AM05 predicts that BaAlGaO3Cl2 (P-62c, no. 190) has an orientationally averaged effective hole mass (harmonic average) of 0.885 m0.

PBE+D3(BJ) gives Mg3CdZn2O6 (P3m1, no. 156) an orientationally averaged effective hole mass (harmonic average) of 0.869 m0.

LDA predicts that YAgTi2O6 (I-42m) has an orientationally averaged effective hole mass (harmonic average) of 1.774 m0.

PBEsol gives Pb2ZrSnO6 (P4mm) (-2.25% biaxial strain in the (100) plane) an orientationally averaged effective hole mass (harmonic average) of 0.844 m0, a strain energy per atom of 14.33 meV atom⁻¹ and a mean in-plane stress σ_∥ (positive = tensile) of -7.339 GPa.